| Formula | Symmetry | System | Theory | Remark | Result | experimental value |
|---|---|---|---|---|---|---|
| tetragonal ZrAl3 (zirconium trialuminide) | I4/mmm | (103) slab, outer planes as cut: Zr/Al/Al/Al at depths of 0.0/0.4/0.8/1.2 Å, axes: 4.0 × 4.0 × 17.3 Å | optB88-vdW//rev-vdW-DF2 | not checked against measurements | work function 3.80 eV | ZrAl3 (phase not stated): work function 3.31 eV (1400 K, approximate) |
| vapor-phase oxidative addition (OA) step Rh(CH2CHCH2)(CO)2 + H2O → RhH(CH2CHCH2)(OH)(CO)2 | - | - | ωB97X-D3(BJ) | - | activation entropy at 298 K and 1 bar (from separated reactants, singlet path) -148.7 J/(mol K); zero-point contribution to the activation enthalpy (from separated reactants, singlet path) -1.5 kJ/mol | - |
| free pair of neutral ruthenium and barium atoms | - | collision: head-on, energy: CM frame, electronic state: lowest found | scalar-relativistic r²SCAN | not checked against measurements | distance of closest approach (at 1 eV) 1.814 Å; distance of closest approach (at 3 eV) 1.747 Å; distance of closest approach (at 10 eV) 1.619 Å; distance of closest approach (at 30 eV) 1.440 Å; distance of closest approach (at 100 eV) 1.203 Å; distance of closest approach (at 300 eV) 0.973 Å | - |
| bare Ru(0001) surface | - | reaction Ti(NMe2)4 → C8H23N4Ti* + H* (by C-H scission; Ti(NMe2)4 = tetrakis(dimethylamido)titanium) at a full inhibitor layer of butanethiol (bound by BuSH → C4H9S* + ½ H2; 5.7 per nm²), less one molecule per cell,, 1.57 nm² surface unit cell, gas-phase pressure of 10 Pa | transition-state theory on rev-vdW-DF2//r²SCAN+rVV10 | not checked against measurements; an unconfirmed saddle; with estimated vibrations | Arrhenius activation energy of the reaction from the adsorbed state (250 °C) 2.24 eV; log10 of the rate constant of the reaction from the adsorbed state in s⁻¹ (250 °C) -13.5; log10 of the reaction probability per collision (250 °C) -28.0 | - |
| α-cristobalite SiO2(101) surface with 4.9 Si-H groups per nm² | - | reaction Ru(tmm)(CO)3 → Ru(tmm)(CO)2* + CO (Ru(tmm)(CO)3 = tricarbonyl(trimethylenemethane)ruthenium), 1.63 nm² surface unit cell, gas-phase pressure of 10 Pa | transition-state theory on r²SCAN+rVV10 | this method missed its lab check on sticking probabilities; a higher saddle may lie on the way | Arrhenius activation energy of the reaction from the adsorbed state (250 °C) 1.88 eV; log10 of the prefactor of the reaction from the adsorbed state in s⁻¹ (250 °C) 13.8; log10 of the rate constant of the reaction from the adsorbed state in s⁻¹ (250 °C) -4.3; log10 of the reaction probability per collision (250 °C) -18.1 | - |
| the Σ13 (510)[001] symmetric tilt grain boundary in CsCl-type IrAl | - | - | RPBE | not checked against measurements; the work of separation may be too high; may not be converged | work of separation 3.30 J/m² | - |
| bare TiN(100) surface | - | reaction HfCp(NMe2)3 → Hf(C5H5)(NMe2)2* + NMe2* (HfCp(NMe2)3 = (cyclopentadienyl)tris(dimethylamido)hafnium), A = 1.16 nm² per cell | r²SCAN+rVV10 | crowded by its periodic images | Bader charge of the reacting Ti atom at the transition state 1.86 e; Bader charge of the reacting Hf atom at the transition state 2.08 e | - |
| lone In atom on a substrate-free pristine 1H-MoTe2 single layer | - | - | RPBE on r²SCAN+rVV10 geometries | the same calculation in r2SCAN+rVV10 missed its lab check | binding energy (at its deepest site, against the free atom, positive if bound) 0.60 eV; energy relative to the free atom (at the transition state for passing through) 2.74 eV | - |
| amorphous In-Zn-O with In:Zn = 1:3 | - | H atom (neighbours Zn at 1.77 Å (which has 4 O), Zn at 1.90 Å (4 O), In at 2.10 Å (5 O); nearest O at 2.50 and 2.54 Å) at interstitial H (charge -1; as H on metal; nearest metals Zn at 1.8 Å, Zn at 1.9 Å, In at 2.1 Å, Zn at 2.9 Å and Zn at 3.0 Å) | HSE06 on r²SCAN geometries | such values missed their lab check, which had only other elements; a learned potential made the glass; usually not the lowest form at this charge; the sign means little, as η is near 1 | quadrupole coupling C_Q of ²H 0.033 MHz; field-gradient asymmetry η 0.94 | - |
| the gas-phase reaction GaH2(iBu) → GaH + isobutane | - | - | CCSD(T)//PBE0-D3(BJ) | not checked against measurements | reaction enthalpy at 298 K 41.0 kJ/mol | - |
| reaction H2O + Zn(OH)(OIn(OH)2(H2O))(H2O)2 → In(OH)3(H2O) + Zn(OH)2(H2O)2 in water | - | undissociated species, c = 1 mol/L, pure H2O as implicit solvent only | r²SCAN-D4/SMD//B3LYP-D4 | checked against only a few measurements | Gibbs energy of reaction at 25 °C 64.8 kJ/mol | - |
| cubic Ir3Ge7 | Im-3m | DFT-r2SCAN optimised crystal structure | r²SCAN + Boltzmann transport with a constant relaxation time | this method missed its lab check on Hall coefficients for a constant mean free path | ordinary weak-field Hall coefficient at 295 K (negative if electron-like) 122 ×10⁻¹⁰ m³/C | - |
| low-density a-InGaZnO4 (ρ = 5.24 g/cm³) | - | Ga atom (bonded to 4 O; 2.65 Å from the defect) at an O vacancy (charge +2; the missing O was bonded to 2 Ga and 1 Zn; nearest metals Zn at 1.7 Å, Ga at 2.6 Å, Ga at 2.8 Å, Ga at 3.6 Å and Ga at 3.7 Å) | DFT (r2SCAN) | not checked against measurements; a learned potential made the glass; includes a lasting rearrangement of the glass; without the cell's charged background, about 0.2 eV higher per unit of positive charge; with the core hole its sign may differ | initial-state Ga 1s binding-energy shift (relative to its element's mean in the defect-free film) 0.11 eV; initial-state Ga 1s binding-energy shift (relative to the same atom without the defect) 0.25 eV | - |
| amorphous Ga-Zn-O with Ga:Zn = 2:1 | - | Zn atom (bonded to 4 O at 1.90 to 2.04 Å), quenched sample no. 2, free of defects | DFT (r2SCAN) | such values missed their lab check; a learned potential made the glass; the sign means little, as η is near 1 | quadrupole coupling C_Q of ⁶⁷Zn 16.3 MHz; field-gradient asymmetry η 0.90 | - |
| Si2N2O on Si(001) | - | Si dangling bond (backed by three Si, a centre of the Pb family) near the interface, 0.8 Å into the Si from interface 1, total charge 0, reaction: Si• + NH3 → Si-NH2 + H | RPBE | one path at one site in one model; the released atom ends up bonded, not free; the bonds that change differ from those named; not checked against measurements | energy of the transition state relative to the neutral dangling bond alone and NH3 in the gas 2.21 eV | - |
| wurtzite AlN | P63mc | vacancy of Al next to interstitial H, charge 0, spin 1, about Cs symmetry, nucleus: N with 3 Al at 1.87 to 1.89 Å, with the most spin, mean of 2 alike | hybrid DFT (HSE06) | - | net p spin on the atom (in its PAW sphere) 0.485 electrons | - |